Simulation summary

BaAg2 (P6/mmm), (11-20) surface, 7.2 Å film by mBEEF (remark: doubtful: it includes the strain energy of another functional's geometry) => E_surf 0.55 J/m^2
P₂Zn (Pna2₁), (100)-oriented surface, 18.4 Å slab by HSE06 hybrid DFT => E_surf 0.53 J/m^2
Cs₂F₆FeRb (Fm3̄m), (110)-oriented surface, 9.7 Å slab by DFT-LDA (remark: doubtful: it includes the strain energy of another functional's geometry) => E_surf 0.41 J/m^2
Ni₃Ta₂ (P4/nmm), (100)-oriented surface, 9.4 Å slab by EAM (force field) => E_surf 2.18 J/m^2
IrCo7 (R-3m), (11-20) surface, 6.3 Å film by r2SCAN meta-GGA (remark: doubtful: the cells may be in different spin or electronic states, so their differences needn't come from the stated change) => E_surf 2.53 J/m^2
alpha2-AlTi₃, (101̄1)-oriented surface, 16.8 Å slab by PET-MAD-S 1.6 (machine-learned potential) => E_surf 2.40 J/m^2
NbW (Amm2), (110)-oriented surface, 8.3 Å slab by rev-vdW-DF2 (remark: doubtful: it includes the strain energy of another functional's geometry) => E_surf 3.33 J/m^2
AlBiPt₂Zr₂ (I4̄2d), (110)-oriented surface, 11.2 Å slab by HSE06 hybrid DFT (remark: doubtful: it includes the strain energy of another functional's geometry) => E_surf 1.77 J/m^2
NiCu6 (C2/m), (001) surface, 7.5 Å film by MACE-MPA-0 (machine-learned potential) => E_surf 1.51 J/m^2
Ga₃MgNi₄ (R3̄m), (101̄0)-oriented surface, 3.6 Å slab by r2SCAN meta-GGA => E_surf 1.62 J/m^2
Ir₅MoTi₄ (P4/mmm), (101)-oriented surface, 8.5 Å slab by PET-OMAD-S (machine-learned potential) => E_surf 2.71 J/m^2
AuCa₂Ga (Amm2), (010)-oriented surface, 8.2 Å slab by HISS (remark: doubtful: it includes the strain energy of another functional's geometry) => E_surf 0.72 J/m^2